CeIrAl4Si2 in P4/mmm; DFT (r2SCAN); N(EF) including spin-orbit coupling: 0.30 per eV per atom
Y4As3 in R-3m; r2SCAN+rVV10 (remark: metallic, and in good metals electrons carry most of the heat); bulk/shear modulus ratio: 1.71; longitudinal sound velocity: 4.73 km s⁻¹; shear-wave speed cs: 2.72 km s⁻¹; mean sound speed: 3.02 km s⁻¹; θ_Debye: 301 K; minimum lattice contribution to the thermal conductivity: 0.64 W/mK
C12H20N2O6 in P-1; hybrid DFT (HSE06); computed band gap: 6.15 eV
Ag2Cr2TiSe6 in P-31m; r2SCAN shifted to the HSE06 gap; long-wavelength index of refraction: 3.60; clamped-ion dielectric permittivity ε(∞): 13.0; refractive index at 589 nm: 3.92; long-wavelength refractive-index anisotropy: 0.276; refractive-index anisotropy at 589 nm: 0.068; absorption threshold for vertical transitions at α = 1 μm⁻¹: 1.29 eV
orthorhombic PrNiO3; r2SCAN+U; number of electrons in occupied 5d states per Pr atom: 1.2; occupied Pr 5d band centre relative to EF: -3.31 eV; number of electrons in occupied 3d states per Ni atom: 8.0; occupied Ni 3d band centre relative to EF: -3.82 eV; number of electrons in occupied 2p states per O atom: 4.9; occupied O 2p band centre relative to EF: -2.97 eV
Ca7MnN6 in Pbcn; DFT (r2SCAN); V/N: 15.4 A^3/atom
GaSi64 in P-43m; DFT (r2SCAN); shear modulus G: 55.2 GPa; Young's modulus: 139 GPa; ν: 0.26; crystal density: 2.38 g/cc; bulk modulus: 95.3 GPa; universal elastic anisotropy index: 0.24
Rh6IrAl in P4/mmm; hybrid DFT (HSE06); computed band gap: 0.00 eV
monoclinic cobalt monogermanide; DFT (r2SCAN); number of electrons in occupied 3d states per Co atom: 8.0; occupied Co 3d band centre relative to EF: -1.80 eV; number of electrons in occupied 4s states per Ge atom: 1.5; occupied Ge 4s band centre relative to EF: -9.12 eV; number of electrons in occupied 4p states per Ge atom: 2.8; occupied Ge 4p band centre relative to EF: -4.08 eV
InCrF6 in C2/m; r2SCAN+U+rVV10; elastic stiffness constant C11: 196 GPa; elastic stiffness constant C12: 5.9 GPa; elastic stiffness constant C13: 116 GPa; elastic stiffness constant C22: 51.7 GPa; elastic stiffness constant C23: 9.9 GPa; elastic stiffness constant C33: 169 GPa
KNpB12 in Fm-3m; DFT (r2SCAN); number of electrons in occupied 3p states per K atom: 6.0; occupied K 3p band centre relative to EF: -13.22 eV; number of electrons in occupied 6d states per Np atom: 1.5; occupied Np 6d band centre relative to EF: -4.67 eV; number of electrons in occupied 5f states per Np atom: 4.2; occupied Np 5f band centre relative to EF: -0.69 eV
Ta4VMn5 in P4/mmm; DFT (r2SCAN); log-log slope of magnetic moment versus volume: 3.62; bulk modulus: 173 GPa
Hf2ZrMn in P4/mmm; DFT (r2SCAN); C_abs/V of a small sphere in water (400–700 nm): 18 μm²/μm³; C_abs/V of a small sphere in water (700–1350 nm): 4.6 μm²/μm³
PtTi3Se6 in R-3; DFT (r2SCAN); Bader partial charge averaged over Pt sites: 0.05 e; Bader partial charge averaged over Ti sites: 1.63 e; Bader partial charge averaged over Se sites: -0.82 e
HfZr2TiN4 in P2/m; DFT (r2SCAN); formation energy per atom: -1.90 eV/atom
PtInGa3 in P21/m; DFT (r2SCAN); Pt 5d partial density of states at the Fermi level per eV per Pt atom: 0.16; In 5s partial density of states at the Fermi level per eV per In atom: 0.093; In 5p partial density of states at the Fermi level per eV per In atom: 0.24; Ga 4s partial density of states at the Fermi level per eV per Ga atom: 0.086; Ga 4p partial density of states at the Fermi level per eV per Ga atom: 0.18